Calculated properties

- thermal atomic layer deposition of iridium on Ir(211) from Ir(MeCp)(chd) with H$_{2}$ as the co-reactant, doses: 10 Pa for 2 s then 100 Pa for 10 s, with 5 s purges, chd: 1,3-cyclohexadiene: a mean-field microkinetic model on r²SCAN+rVV10//rev-vdW-DF2 (worse than guessing on published processes) (remark: this model missed its lab check; every site acts as a step edge in the model; the precursor already loosens a ligand as it lands; the model has no sink for the precursor's carbon, so any that stays limits growth; self-limited growth; growth that counts as self-limited may still rise with the dose) net Ir growth per cycle (200 °C) 20 atoms/nm²